Computed values

Ba<sub>3</sub>UAgS<sub>6</sub> (barium uranium silver sulfide) (R-3c), Pa incorporated on the U sublattice (Pa<sub>U</sub>), 1 in 4 by DFT (PBEsol) → net spin magnetization integrated over the cell 3 μB, maximum atom-resolved spin moment 1.034 μB
AlN (F-43m), Ru substituting for Al, 6.25% Ru by DFT (LDA) (remark: doubtful: the moment doesn't fit the electron count, so bands are partly filled on this k-mesh) → net spin magnetization integrated over the cell 0.783 μB, maximum atom-resolved spin moment 0.347 μB
AlNOZn (Pmc2<sub>1</sub>), As incorporated on the O sublattice (As<sub>O</sub>), 1 in 8 by DFT (PBEsol) → net spin magnetization integrated over the cell 0.925 μB, maximum atom-resolved spin moment 0.256 μB
Mg<sub>2</sub>RuH<sub>4</sub> (magnesium ruthenium hydride) (Cmcm), Mn incorporated on the Ru sublattice (Mn<sub>Ru</sub>), 1 in 8 by r²SCAN+rVV10 → net spin magnetization integrated over the cell 1 μB, maximum atom-resolved spin moment 0.848 μB
GeO<sub>8</sub>S<sub>2</sub> (C2/m), P incorporated on the O sublattice (P<sub>O</sub>) (site 2 of 3), 1 in 24 by r²SCAN+D3(BJ) → net spin magnetization integrated over the cell 1 μB, maximum atom-resolved spin moment 0.328 μB
AsBa<sub>2</sub>O<sub>6</sub>Sc (Fm-3m), Sn incorporated on the As sublattice (Sn<sub>As</sub>), 1 in 4 by DFT (PBEsol) (remark: doubtful) → net spin magnetization integrated over the cell 0.274 μB, maximum atom-resolved spin moment 0.023 μB
BiIO<sub>4</sub> (Pca2<sub>1</sub>), P incorporated on the O sublattice (P<sub>O</sub>) (site 2 of 4), 1 in 16 by rVV10 → net spin magnetization integrated over the cell 1 μB, maximum atom-resolved spin moment 0.458 μB
Mn<sub>3</sub>Ru<sub>3</sub>ZnP<sub>4</sub> (manganese ruthenium zinc phosphide) (P-6m2), Se incorporated on the P sublattice (Se<sub>P</sub>) (9-fold site), 1 in 12 by HSE12s → net spin magnetization integrated over the cell 37.38 μB, maximum atom-resolved spin moment 4.098 μB
RbZn<sub>4</sub>P<sub>3</sub> (rubidium zinc phosphide) (R-3m), Si incorporated on the P sublattice (Si<sub>P</sub>) (4-fold site), 1 in 12 by TASK (remark: doubtful: the moment doesn't fit the electron count, so bands are partly filled on this k-mesh) → net spin magnetization integrated over the cell 0.560 μB, maximum atom-resolved spin moment 0.090 μB
D019 Co<sub>3</sub>Mo (P6<sub>3</sub>/mmc) by DFT (PBEsol) → net spin magnetization integrated over the cell 4.646 μB, maximum atom-resolved spin moment 0.321 μB
La<sub>2</sub>FePdO<sub>6</sub> (lanthanum iron palladium oxide) (R-3), neutral Fe-on-La antisite (Fe<sub>La</sub>), 30-atom cell by HSE12s (remark: not the ground state) → net spin magnetization integrated over the cell 17 μB, maximum atom-resolved spin moment 4.294 μB
1T-HfS<sub>2</sub> (P-3m1), Si incorporated on the S sublattice (Si<sub>S</sub>), 1 in 18 by r²SCAN+D3(BJ)+SOC (remark: doubtful: the moment doesn't fit the electron count, so bands are partly filled on this k-mesh) → net spin magnetization integrated over the cell 1.735 μB, maximum atom-resolved spin moment 0.351 μB, highest atom-resolved orbital moment m<sub>L</sub> in absolute value 0.010 μB
CsCrTe<sub>2</sub> (cesium chromium telluride) (R3m), neutral vacant Te site (Va<sub>Te</sub>) (site 1 of 2), 28-atom cell by revTPSS → net spin magnetization integrated over the cell 23 μB, maximum atom-resolved spin moment 3.554 μB
LiSc<sub>2</sub>RuO<sub>6</sub> (lithium scandium ruthenium oxide) (P2<sub>1</sub>/c), neutral vacant Ru site (Va<sub>Ru</sub>), 40-atom cell by vdW-DF2 (remark: not the ground state) → net spin magnetization integrated over the cell 4 μB, maximum atom-resolved spin moment 1.251 μB
In<sub>2</sub>GaAl<sub>3</sub>P<sub>6</sub> (indium gallium aluminum phosphide) (P3m1), Pb incorporated on the In sublattice (Pb<sub>In</sub>) (site 1 of 2), 1 in 6 by LAK (remark: doubtful) → net spin magnetization integrated over the cell 1 μB
CrIn<sub>2</sub>O<sub>8</sub>Sb (Cmmm), S incorporated on the O sublattice (S<sub>O</sub>) (next to 1 Cr), 1 in 16 by DFT (PBEsol) → net spin magnetization integrated over the cell 2 μB, maximum atom-resolved spin moment 1.068 μB
MgMoO<sub>4</sub> (magnesium molybdenum oxide) (Cmcm), neutral vacant Mo site (Va<sub>Mo</sub>), 36-atom cell by r²SCAN-L → net spin magnetization integrated over the cell 2 μB, maximum atom-resolved spin moment 0.742 μB
ScBi<sub>3</sub>O<sub>6</sub> (scandium bismuth oxide) (P2<sub>1</sub>/c), Hf incorporated on the Bi sublattice (Hf<sub>Bi</sub>) (6-fold site), 1 in 12 by GAM → net spin magnetization integrated over the cell 1 μB, maximum atom-resolved spin moment 0.379 μB
InGaZnO<sub>4</sub> (indium gallium zinc oxide) (R3m), Re incorporated on the Ga sublattice (Re<sub>Ga</sub>), 1 in 4 by DFT (r2SCAN) → net spin magnetization integrated over the cell 3.969 μB
CaMn2I6 (P-31m), Te substituting for I, 1 in 18 by DFT (r2SCAN) → net spin magnetization integrated over the cell 29 μB, maximum atom-resolved spin moment 4.641 μB
Y<sub>6</sub>VO<sub>12</sub> (yttrium vanadium oxide) (R-3), neutral vacant O site (Va<sub>O</sub>) (next to 1 V), 38-atom cell by hybrid DFT (HSE06) → net spin magnetization integrated over the cell 0.000 μB, maximum atom-resolved spin moment 0.000 μB
As<sub>2</sub>Ba<sub>2</sub>Ca<sub>2</sub>O (I4/mmm), Ge incorporated on the As sublattice (Ge<sub>As</sub>), 1 in 10 by optB88-vdW (remark: doubtful: the moment doesn't fit the electron count, so bands are partly filled on this k-mesh) → net spin magnetization integrated over the cell 0.809 μB, maximum atom-resolved spin moment 0.171 μB
CdZn4Se2Te3 (Cm), P substituting for Te (next to 3 Cd and 1 Zn), 1 in 9 by DFT (r2SCAN) (remark: doubtful: the moment doesn't fit the electron count, so bands are partly filled on this k-mesh) → net spin magnetization integrated over the cell 0.553 μB, maximum atom-resolved spin moment 0.110 μB
BrCl<sub>3</sub>CuFe (P1), Mn incorporated on the Fe sublattice (Mn<sub>Fe</sub>), 1 in 4 by DFT (PBEsol) → net spin magnetization integrated over the cell 1 μB, maximum atom-resolved spin moment 3.562 μB